Computed values

| Crystal | Case | Theory | Remark | Thermodynamic threshold (T = 0 K) [eV] |
|---|---|---|---|---|
| gas-phase dissociative electron attachment e⁻ + TaMe → Ta + CH3⁻ | - | B2GP-PLYP-D3(BJ)//ωB97X-D3(BJ) | not checked against measurements; an atom's spin-orbit lowering may be too small | 2.52 |
| gas-phase dissociative electron attachment e⁻ + MeNH2 → NHMe + H⁻ | parent molecule: methylamine | B2GP-PLYP-D3(BJ)//ωB97X-D3(BJ) | not checked against measurements | 3.61 |
| gas-phase negative ion formation via e⁻ + PF<sub>2</sub>Br → PFBr + F⁻ | - | B2GP-PLYP-D3(BJ)//ωB97X-D3(BJ) | not checked against measurements | 1.80 |
| gas-phase dissociative ionization e⁻ + MeN=CH2 → H2CN⁺ (rearranged) + CH3 + 2 e⁻ | parent molecule: N-methylmethanimine | CCSD(T)//ωB97X-D3(BJ) | - | 10.41 |
| dipolar dissociation (DD) channel e⁻ + IrH<sub>2</sub>Cl → Cl⁻ + [IrH<sub>2</sub>]⁺ + e⁻ (gas phase) | - | B2GP-PLYP-D3(BJ)//ωB97X-D3(BJ) | not checked against measurements | 8.70 |
| gas-phase dissociative ionization e⁻ + Zn(nBu) → Zn⁺ + nBu + 2 e⁻ | - | B2GP-PLYP-D3(BJ)//ωB97X-D3(BJ) | not checked against measurements | 9.74 |
| the gas-phase ion-pair formation e⁻ + GaH(NEtMe) → GaH⁻ + NEtMe⁺ (rearranged) + e⁻ | - | PBE0-D3(BJ)//ωB97X-D3(BJ) | not checked against measurements | 6.68 |
| gas-phase negative ion formation via e⁻ + MoOBr<sub>4</sub> → MoBr<sub>4</sub> + O⁻ | - | PBE0-D3(BJ)//ωB97X-D3(BJ) | not checked against measurements | 3.00 |
| gas-phase dissociative ionization e⁻ + HfMeCl2 → HfMeCl + Cl⁺ + 2 e⁻ | - | ωB97M-V//ωB97X-D3(BJ) | not checked against measurements | 18.21 |
| the gas-phase dissociative electron attachment e⁻ + TiOI2 → TiI2⁻ + O | - | ωB97M-V//ωB97X-D3(BJ) | not checked against measurements; unsure, as CCSD(T) disagrees; a ground state's spin is unsure | 4.47 |
| gas-phase dissociative electron attachment e⁻ + SiH(OEt)2 → Si(OEt)2 + H⁻ | - | r²SCAN-D4//ωB97X-D3(BJ) | not checked against measurements | 1.25 |
| electron-capture-induced dissociation of vapor-phase Si(NCO) into NCO and Si⁻ | - | r²SCAN-D4//ωB97X-D3(BJ) | not checked against measurements | 3.13 |